First-principles data

DFT (PBEsol) predicts that tetragonal MnCoFe2Pd6Ni6 (space group I4mm, No. 107) has a formation energy per atom of -0.03 eV atom⁻¹.

MACE-MPA-0 (machine-learned potential) gives MgCd2Y3Au2Ag (space group Amm2) a formation energy per atom of -0.59 eV atom⁻¹.

r2SCAN meta-GGA predicts that monoclinic LaCuO3 (space group P21/c, No. 14) has a formation energy per atom of -2.14 eV atom⁻¹.

PET-OMat-S (machine-learned potential) predicts that Ta5Nb2Ni6 (space group R-3m) has a formation energy per atom of -0.27 eV atom⁻¹.

r2SCAN+rVV10 gives monoclinic Ba2V3O9 (space group P21, No. 4) (remark: doubtful: it includes the strain energy of another functional's geometry) a formation energy per atom of -3.00 eV atom⁻¹.

PET-OMat-S (machine-learned potential) gives monoclinic ordered Bi3Te3.5S0.5 (space group Cm, No. 8) (remark: doubtful: it includes the strain energy of another functional's geometry) a formation energy per atom of -0.16 eV atom⁻¹.

r2SCAN meta-GGA gives tetragonal YMnVSi2 (space group I-4m2, No. 119) (remark: doubtful) a formation energy per atom of -0.68 eV atom⁻¹.

DFT (PBEsol) predicts that orthorhombic ordered Hf0.25Ti1.75N (space group Imm2, No. 44) has a formation energy per atom of -1.44 eV atom⁻¹.

r2SCAN meta-GGA gives CuAgSn8 (space group C222) a formation energy per atom of 0.14 eV atom⁻¹.

vdW-DF-cx predicts that triclinic Pt7Cu4 (space group P-1, No. 2) (remark: doubtful: it includes the strain energy of another functional's geometry) has a formation energy per atom of -0.09 eV atom⁻¹.

r2SCAN+rVV10 predicts that monoclinic BeZn3SeTe3 (space group Cm, No. 8) (remark: doubtful: it includes the strain energy of another functional's geometry) has a formation energy per atom of -0.55 eV atom⁻¹.

DFT (PBEsol) predicts that tetragonal Li2CaZrAs4 (space group P4mm, No. 99) has a formation energy per atom of -0.83 eV atom⁻¹.